| crystal | space group | system | theory | remark | result |
|---|---|---|---|---|---|
| Cs$_4$PF(100) slab | Pmn2$_1$ | 11.4 Å thin film | WC | - | density of states within about 0.2 eV of the Fermi level 0.179 states/eV per atom |
| tin lead sulfide SnPbS$_2$ | P4/mmm | (110) slab, 8.8 Å thin film | LAK | - | theoretical smallest direct gap 0.441 eV |
| ordered In$_{0.5}$Al$_{0.5}$P$_{0.5}$Sb$_{0.5}$ | R3m | - | PBE | - | density of states within about 0.4 eV of the Fermi level 0.417 states/eV per atom |
| ZrSnGeSi$_3$N$_8$ | Pm | - | r²SCAN+rVV10 | doubtful | hole mass (harmonic mean over directions) 2.410 m_e |
| ordered Ge$_{0.5}$Si$_{0.5}$O$_2$(010) slab | Cmmm | 12.3 Å thin film | PBE | - | surface energy 0.91 J/m2 |
| rubidium nickel fluoride Rb$_2$NiF$_6$ | Fm$\bar{3}$m | substitutional oxygen on the fluorine site (O$_\text{F}$), 16.7% O-doped | HSE03 | doubtful: the result may have an error that comes from the set-up or the analysis | theoretical widest gap near the Fermi level 1.819 eV |
| ordered Ta$_{0.5}$Nb$_{0.5}$As$_{0.5}$P$_{0.5}$(100) slab | Imm2 | 11.8 Å thin film | PBEsol | - | density of states within about 0.2 eV of the Fermi level 0.454 states/eV per atom |
| Hf2Zr3S10 | C2/m | sheet, 2 layers | PBE+D3(BJ) | - | cleavage energy 0.43 J/m2 |
| wurtzite Si$_{0.5}$Ge$_{0.5}$(10$\bar{1}$0) slab | P6$_3$mc | 10.2 Å film with H-terminated surfaces | PBEsol | - | ionization energy 4.38 eV |
| face-centered cubic Tc(001) slab | - | 15.5 Å thin film | LDA | doubtful: it includes the strain energy of another functional's geometry | surface energy 3.48 J/m2 |
| ordered Hg$_{0.5}$Zn$_{0.5}$S | P6$_3$mc | substitutional bromine on the sulfur site (Br$_\text{S}$) (next to 1 Hg and 3 Zn), substitution level 1/16 | r2SCAN | - | lattice constant a 4.010 Å; lattice constant c 13.41 Å; mean distance from the doped site to its 4 nearest neighbours 2.831 Å; change in volume per atom 3.306 % |
| WSe2 | - | sheet | HSE06@PBE | - | theoretical band gap 2.11 eV |